formula	symmetry	case	method	result
tetragonal TiBrCl	P4/nmm, No. 129	-	PET-OMat-S+D3(BJ) (machine-learned potential)	elastic constant C44 21.41 GPa; Poisson's ratio (Voigt–Reuss–Hill average) 0.227; isotropic aggregate V_P 4.992 km/s; polycrystalline shear wave velocity 2.967 km/s; Debye temperature from elastic wave velocities 350.5 K
tetragonal Hf₅C₂N₃ (110)	I4/mmm, No. 139	6.8 Å thick	PBEsol	specific surface energy 1.8 J/m2